Calculated properties

Q: What does r²SCAN+rVV10 with HSE06 band edges give for a MgS(100)/BaSrTi2O6(110) [perovskite (100)] heterostructure?
A: The valence band step from BaSrTi2O6 to MgS is 1.58 eV and the conduction band step from BaSrTi2O6 to MgS is 2.11 eV.

Q: What does HSE06+SOC give for the interface of In0.25Ga0.75N with GaN, strained to GaN (10−10) (remark: this method failed a lab check: barrier for holes)?
A: The valence band step from GaN to In0.25Ga0.75N is 0.204 eV.

Q: What does a dielectric-dependent hybrid+SOC give for the interface of Ba0.5Pb0.5TiO3 with AgNbO3, strained to AgNbO3 (001)?
A: The valence band step from AgNbO3 to Ba0.5Pb0.5TiO3 is 0.160 eV, the calculated band gap of Ba0.5Pb0.5TiO3 is 2.506 eV and the calculated band gap of AgNbO3 is 2.263 eV.

Task: estimate the DFT-r2SCAN result for HfRh/6H-SiC(000-1).
Answer: specific interface energy γi 1.34 J m⁻²

Task: estimate the DFT-r2SCAN result for ZrSi2 on Si(110), with segregated Er.
Answer: specific interface energy γi 0.49 J m⁻²

Task: estimate the DFT-HSE06 result for a CdSnAs2(110)/AlSb(110) heterostructure (remark: not checked against measurements).
Answer: valence band step from AlSb to CdSnAs2 -0.17 eV and conduction band step from AlSb to CdSnAs2 -1.53 eV

Task: estimate the DFT-r2SCAN result for Ca5Ag3/Ge(100).
Answer: specific interface energy γi -0.71 J m⁻²

Task: estimate the r²SCAN+rVV10 result for CuTe(001) on top of BaSe3(100).
Answer: shortest film–substrate distance 3.24 Å and interface dipole potential -0.21 eV

Task: estimate the DFT-r2SCAN result for nickel containing dissolved chromium at 650 kelvin.
Answer: segregation free energy at grain boundaries (ΔF_seg) -0.173 eV, grain boundary segregation energy for the lowest-energy site -0.209 eV and volume change per solute atom 2.393 Å3

Q: What does r²SCAN+rVV10 give for La2Si2O7(011) on top of cubic LaAlO3(110)?
A: The separation work is 1.22 J m⁻², the shortest film–substrate distance is 1.87 Å and the interface dipole potential is -3.42 eV.

Q: What does r²SCAN+rVV10 with HSE06 band edges give for a BaO(100)/InSb(110) heterostructure?
A: The valence band step from InSb to BaO is -1.83 eV and the conduction band step from InSb to BaO is 1.31 eV.

Q: What does r²SCAN+rVV10 with HSE06 band edges give for P63mc ZnO(10-10) on I41/a CaWO4(101)?
A: The valence band step from CaWO4 to ZnO is 1.12 eV and the conduction band step from CaWO4 to ZnO is -1.94 eV.

Task: estimate the r²SCAN with HSE06 band edges result for Pt2Ga3 on Ge(001) (remark: this method failed its lab check).
Answer: electron Schottky barrier 0.74 eV and hole Schottky barrier -0.09 eV

Task: estimate the r²SCAN+rVV10 with HSE06 band edges result for TiN(100) deposited on orthorhombic BaTiO3(100) (remark: this method failed a lab check: a barrier's change between two metals on one substrate).
Answer: electron Schottky barrier 0.17 eV and hole Schottky barrier 3.35 eV

Task: estimate the a dielectric-dependent hybrid+SOC result for LaGaO3/La0.5Bi0.5Al0.25Sc0.75O3 on La0.5Bi0.5Al0.25Sc0.75O3(001).
Answer: valence band step from La0.5Bi0.5Al0.25Sc0.75O3 to LaGaO3 -0.712 eV, calculated band gap of LaGaO3 5.504 eV and calculated band gap of La0.5Bi0.5Al0.25Sc0.75O3 4.074 eV

Q: What does r²SCAN with HSE06 band edges give for HfH2/3C-SiC(110) (remark: this method failed its lab check)?
A: The electron Schottky barrier is 0.62 eV and the hole Schottky barrier is 1.60 eV.

Task: estimate the r²SCAN+rVV10 result for GaP(100) on top of MnSe(100).
Answer: separation work 1.10 J m⁻², shortest film–substrate distance 2.62 Å and interface dipole potential 0.42 eV

Q: What does HSE06+SOC give for the interface of In0.6875Al0.3125As0.875P0.125 with InP, strained to InP (001)?
A: The conduction band step from In0.6875Al0.3125As0.875P0.125 to InP is -0.013 eV, the valence band step from InP to In0.6875Al0.3125As0.875P0.125 is 0.285 eV, the calculated band gap of In0.6875Al0.3125As0.875P0.125 is 1.113 eV and the calculated band gap of InP is 1.384 eV.

Q: What does r²SCAN with HSE06 band edges give for TaCr2/InGaAs2(001) (remark: this method failed its lab check)?
A: The electron Schottky barrier is -0.02 eV and the hole Schottky barrier is 0.54 eV.

Q: What does DFT-r2SCAN give for Co2Si/4H-SiC(000-1)?
A: The specific interface energy γi is 2.00 J m⁻².

Task: estimate the HSE06+SOC result for the interface of AlAs0.8125Sb0.1875 with GaAs, strained to GaAs (001).
Answer: conduction band step from AlAs0.8125Sb0.1875 to GaAs -0.048 eV, valence band step from GaAs to AlAs0.8125Sb0.1875 -0.183 eV, calculated band gap of AlAs0.8125Sb0.1875 1.535 eV and calculated band gap of GaAs 1.304 eV

Q: What does DFT-HSE06 give for Na_i at the SiO2/Si0.75Ge0.25(001) heterointerface (1.66·10¹⁴ at./cm²) (remark: a lone dopant may differ; an idealized interface; this method failed its lab check)?
A: The energy to transfer the dopant from the Si0.75Ge0.25 interior to the interface is -2.08 eV.

Task: estimate the DFT-r2SCAN result for the largely disordered PtY–amorphous HfO2 interface (remark: a learned potential made the glass).
Answer: Φm of the separated electrode 3.084 eV and ideal work of separation with unrelaxed surfaces 3.883 J m⁻²

Task: estimate the r²SCAN+rVV10 result for ferroelectric orthorhombic ZrO2(110) on top of BaSnO3(110).
Answer: separation work 2.14 J m⁻², shortest film–substrate distance 2.00 Å and interface dipole potential -0.59 eV

Q: What does a dielectric-dependent hybrid+SOC give for the interface of LaLu0.75Y0.25O3 with BaSnO3, strained to BaSnO3 (001)?
A: The valence band step from BaSnO3 to LaLu0.75Y0.25O3 is 0.829 eV, the calculated band gap of LaLu0.75Y0.25O3 is 6.626 eV and the calculated band gap of BaSnO3 is 3.031 eV.

Q: What does r²SCAN+rVV10 with HSE06 band edges give for a Dy2O3(110)/Gd2O3(110) heterostructure (remark: 4f levels left out)?
A: The valence band step from Gd2O3 to Dy2O3 is -0.05 eV and the conduction band step from Gd2O3 to Dy2O3 is 0.05 eV.

Q: What does DFT-r2SCAN give for the crystalline Ti–amorphous Al2O3 interface, with 7 interfacial O atoms per nm² (remark: a learned potential made the glass; this method failed its lab check)?
A: The eWF is 3.539 eV.

Q: What does r²SCAN with HSE06 band edges give for the crystalline TiZrN2–amorphous ZrO2 interface, with 7 interfacial O atoms per nm² (remark: a learned potential made the glass; doubtful)?
A: The hole Schottky barrier is 3.308 eV.

Q: What does DFT-r2SCAN give for Ge in place of Ga at the interface of TiN(111) on GaN(10-10) (0.76×10¹⁴ per cm²) (remark: a nearly equal site gives another shift; the reference site may not be converged; an idealized interface; this method failed its lab check on Si and Ge)?
A: The energy to transfer the dopant from the GaN interior to the interface is -1.28 eV.

Task: estimate the DFT-r2SCAN result for the crystalline Ta3TiN4–amorphous ZrO2 interface (remark: a learned potential made the glass; this method failed its lab check).
Answer: eWF 4.654 eV

Q: What does r²SCAN+rVV10 with HSE06 band edges give for a K2PtCl4(111)/BiOBr(001) heterostructure?
A: The valence band step from BiOBr to K2PtCl4 is 1.51 eV.

Task: estimate the r²SCAN+rVV10 with HSE06 band edges result for PdCu3(110) deposited on cubic CdS(110) (remark: this method failed a lab check: a barrier's change between two metals on one substrate).
Answer: electron Schottky barrier 0.47 eV and hole Schottky barrier 1.64 eV